Calculated properties

Within PET-OMat-S (machine-learned potential), HfV5 intermetallic [Cmmm, No. 65] is found to have a volume per atom of 15 Å³ per atom.

Within PET-OMat-S (machine-learned potential), the strontium calcium magnesium antimonide Sr2CaMg6Sb6 [P-31m, No. 162] is found to have a volume per atom of 30 Å³ per atom.

Within PBEsol, Rb2SBr4I2 [C2/m, No. 12] (remark: doubtful) is found to have an electron effective mass m* of 0.24 m0.

Within BLYP, Ti3Mn2Pd intermetallic [P4/mmm, No. 123] (in the Hf3Mn2Pd lattice) is found to have a near-Fermi-level density of states (DOS, window half-width ≈ 0.2 eV) of 0.580 states/eV per atom.

Within LDA, barium aluminum tantalate [Fm-3m, No. 225] (remark: doubtful) is found to have a hole effective mass (harmonic mean over directions) of 1.181 m0.

Within PBEsol, the zinc tantalum vanadium oxide ZnTaVO6 [P1, No. 1] (ε_biax = +3% in the (001) plane) is found to have an E(ε) − E(0) of 6.471 meV atom⁻¹ and a direction-averaged in-plane stress σip (positive for tension) of 2.316 GPa.

Within PBEsol, Hf3Si5 [P-62m] (remark: without LO-TO splitting) is found to have a top zone-centre optical mode of 434 1/cm.

Within r2SCAN+SOC, cubic OsBaO3 (12 GPa) is found to have a volume per atom of 12 Å³ per atom.